| formula | space group | theory | remark | result |
|---|---|---|---|---|
| IrPTe | P2$_1$3, No. 198 | SOGGA11 | - | hole effective mass (harmonic mean over directions) 0.334 m₀; VRH shear modulus G 110.2 GPa; E$_{Hill}$ 275.9 GPa; elastic stiffness constant C$_{11}$ 379.3 GPa; elastic stiffness constant C$_{12}$ 88.23 GPa |
| Rh$_4$Bi$_4$Se$_3$S | R3, No. 146 | DFT (PBEsol) | doubtful: the gap is so narrow that the bands may be inverted | hole effective mass (harmonic mean over directions) 0.319 m₀ |
| LiFeF4 | I-4 | HISS | doubtful | hole effective mass (harmonic mean over directions) 3.848 m₀ |
| CsH2I | Pmmn | r2SCAN meta-GGA | doubtful | hole effective mass (harmonic mean over directions) 2.437 m₀ |
| magnesium germanium nitride | I$\bar{4}$2d, No. 122 | AK13 | - | hole effective mass (harmonic mean over directions) 0.740 m₀ |
| Mg$_2$Cd$_3$STe$_4$ | R3m, No. 160 | rMS-RPBEl | - | hole effective mass (harmonic mean over directions) 0.310 m₀ |
| Cs$_2$SnH$_6$ | Fm$\bar{3}$m, No. 225 | MGGAC | - | hole effective mass (harmonic mean over directions) 1.588 m₀ |
| Al2Sc3N5 | C2/m | DFT (PBEsol) | - | hole effective mass (harmonic mean over directions) 0.424 m₀; VRH shear modulus G 162.2 GPa; E$_{Hill}$ 390.9 GPa; ν$_H$ 0.205; isotropic aggregate V$_P$ 10.13 km s⁻¹ |
| CaAg$_2$SiSe$_3$S | P1, No. 1 | r2SCAN meta-GGA | - | hole effective mass (harmonic mean over directions) 0.357 m₀; highest zone-center phonon frequency of the computed cell 498.4 cm^-1 |
| Y2TaNbO8 | P2 | HSEsol+SOC | - | hole effective mass (harmonic mean over directions) 1.667 m₀; VRH shear modulus G 80.38 GPa; E$_{Hill}$ 208.2 GPa; highest zone-center phonon frequency of the computed cell 836.2 cm^-1; enthalpy of mixing ΔH$_{mix}$ from the P2/c end members YTaO$_4$ and YNbO$_4$ 0.160 meV/atom; ν$_H$ 0.295 |
| Mg2Ge3S3Se2 | R-3m | SOGGA | - | hole effective mass (harmonic mean over directions) 0.427 m₀ |
| KIn3F4 | Pm | PBEsol+D3 | - | hole effective mass (harmonic mean over directions) 0.767 m₀ |